| compound | space group | case | theory | remark | ω_max(Γ) [cm-1] |
|---|---|---|---|---|---|
| Y2Sc2AlN5 | R3m | -2% uniaxial strain along [1-100] | HSE06 hybrid DFT | without LO-TO splitting | 697 |
| Hf6NiSb2 | P-62m, hexagonal | - | r2SCAN meta-GGA | without LO-TO splitting | 221 |
| L12 Pt3In | - | (111) plane strained biaxially by +1.6% | HISS | without LO-TO splitting | 187 |
| CoTeI | Pmmn, orthorhombic | [100] axis strained uniaxially by +2.4% | r2SCAN+rVV10 | without LO-TO splitting | 251 |
| In6SbPTe4 | C2/m, monoclinic | - | DFT (PBEsol) | without LO-TO splitting | 202 |
| Al4NAs2Sb | I-4, tetragonal | in the Ga4NAs2Sb lattice | PET-MAD-S 1.6 (machine-learned potential) | without LO-TO splitting | 534 |
| BeCd2Se3 | P3m1, trigonal | - | PET-OMAD-S (machine-learned potential) | without LO-TO splitting | 534 |
| NiGe | P4/nmm, tetragonal | (110) plane strained biaxially by -4.5% | DFT (PBEsol) | without LO-TO splitting | 364 |